Computed values

compound; symmetry; observed; method; remark; theoretical band gap [eV]
orthorhombic mercuric chloride; Pnma; band gap = 4.4 eV; r2SCANh; -; 4.06
orthorhombic CsDyCdSe3; Cmcm; band gap = 2.57 eV (single crystal, (010) face); r2SCAN+D3; 4f levels left out; 2.68
cubic sodium bromate; P213; optical gap = 4.85 eV (single crystal, fundamental absorption, indirect transitions, optical absorption); BEEF-vdW; -; 4.62
Zn2In2S5; R3m; band gap = 2.65 eV (IIIa, 77 K, direct, E perpendicular to c, reflection); BEEF-vdW; -; 0.00